Simulation summary

The point defect Vac_Si[0] (site 1 of 3) in Ge7Si3 [#160] (30-atom cell, Ge-rich) was studied in DFT (PBEsol) (remark: doubtful), where its defect formation energy equals 2.66 eV.